Calculated properties

r2SCAN meta-GGA gives BaSb2O6 (P63/mcm) a density of 5.57 g/cc, an E_compound − E_competing phases of -157 meV per atom and an atomization energy per atom of 4.76 eV per atom.
r2SCAN+rVV10 predicts that Ba2AsCl (Fd-3m) has a density of 4.43 g/cc, an E_compound − E_competing phases of -14 meV per atom and an atomization energy per atom of 4.24 eV per atom.
r2SCAN+rVV10 gives CsCr₂F₇ (Cmcm) a density of 4.00 g/cc, an E_compound − E_competing phases of 19 meV per atom and an atomization energy per atom of 4.60 eV per atom.
GGA-PBE predicts that Na₅MgSiAs (Pmma) has a density of 2.02 g/cc, an E_compound − E_competing phases of 28 meV per atom, an atomization energy per atom of 2.02 eV per atom and a N(EF) of 0.00 per eV per atom.
GGA-PBE gives La₂Cu₉Al₈ (R3̄m) a density of 5.92 g/cc, an E_compound − E_competing phases of 4 meV per atom, an atomization energy per atom of 3.91 eV per atom and a N(EF) of 0.34 per eV per atom.
GGA-PBE gives CoAsS (P21/c) a density of 6.16 g/cc, an E_compound − E_competing phases of 4 meV per atom, an atomization energy per atom of 4.14 eV per atom and a N(EF) of 0.065 per eV per atom. As measured, CoAsS (Pca21) has a density of 6.33 g/cm³.
r2SCAN meta-GGA predicts that ScNi₂As₂ (I4/mmm) has a density of 6.95 g/cc, an atomization energy per atom of 4.48 eV per atom and a N(EF) of 0.31 per eV per atom.
r2SCAN meta-GGA gives TiNbC₂ (R3̄m) a density of 6.38 g/cc, an E_compound − E_competing phases of 18 meV per atom, an atomization energy per atom of 7.41 eV per atom and a N(EF) of 0.29 per eV per atom.